Simulation summary

Task: estimate the hybrid DFT (HSE06) result for TlInCr₂O₈ (P3̄m1, No. 164).
Answer: computed bandgap 4.0 eV

Task: estimate the hybrid DFT (HSE06) result for CeSe₄Cl₆ (P1̄, No. 2).
Answer: computed bandgap 2.1 eV

Q: What does DFT (r2SCAN) give for SiO₂ (silicon(IV) oxide) (I4̄2d, No. 122)?
A: The computed bandgap is 6.6 eV.
When SiO2 (amorphous, fused silica) is measured, the band gap is 9.0 eV (298 K).

Task: estimate the r2SCAN+rVV10 result for La₂Co (C2/m, No. 12).
Answer: computed bandgap 0.0 eV

Task: estimate the hybrid DFT (HSE06) result for K3LaCe2Se6 (C2/m).
Answer: computed bandgap 3.0 eV

Q: What does hybrid DFT (HSE06) give for AgIn3P2Se2 (P-4m2)?
A: The computed bandgap is 0.9 eV.

Task: estimate the hybrid DFT (HSE06) result for AuIrS4 (P2/m).
Answer: computed bandgap 1.1 eV

Q: What does hybrid DFT (HSE06) give for Rb₂MoOCl₅ (I4mm, No. 107)?
A: The computed bandgap is 3.0 eV.

Q: What does hybrid DFT (HSE06) give for LiAgMn2Br6 (R3)?
A: The computed bandgap is 4.1 eV.

Task: estimate the hybrid DFT (HSE06) result for V₃O₄F₂ (Pc, No. 7).
Answer: computed bandgap 1.8 eV

Q: What does hybrid DFT (HSE06) give for C₁₈H₁₃Br (P1̄, No. 2)?
A: The computed bandgap is 4.1 eV.

Q: What does GW (G0W0 from r2SCAN) give for KScMo₂O₈ (potassium scandium double molybdate) (P3̄m1, No. 164)?
A: The computed bandgap is 6.3 eV.